r2SCAN run on CaMgVO4F [C2/c] finished: per-axis rms displacement of Ca atoms from equilibrium at 298 K = 0.121 Å, per-axis rms displacement of Mg atoms from equilibrium at 298 K = 0.082 Å, per-axis rms displacement of V atoms from equilibrium at 298 K = 0.071 Å, per-axis rms displacement of O atoms from equilibrium at 298 K = 0.099 Å, per-axis rms displacement of F atoms from equilibrium at 298 K = 0.096 Å
r²SCAN+rVV10 run on TaMn₂S₆ [No. 12] finished: per-axis rms displacement of Mn atoms from equilibrium at 298 K = 0.106 Å, per-axis rms displacement of Ta atoms from equilibrium at 298 K = 0.121 Å, per-axis rms displacement of S atoms from equilibrium at 298 K = 0.109 Å
r2SCAN run on SrLiC₃O₃N₃ [No. 15] finished: per-axis rms displacement of Li atoms from equilibrium at 298 K = 0.116 Å, per-axis rms displacement of Sr atoms from equilibrium at 298 K = 0.095 Å, per-axis rms displacement of C atoms from equilibrium at 298 K = 0.088 Å, per-axis rms displacement of O atoms from equilibrium at 298 K = 0.107 Å, per-axis rms displacement of N atoms from equilibrium at 298 K = 0.097 Å
r2SCAN run on sigma-AlTa₂ [No. 136] finished: per-axis rms displacement of Ta atoms from equilibrium at 298 K = 0.058 Å, per-axis rms displacement of Al atoms from equilibrium at 298 K = 0.067 Å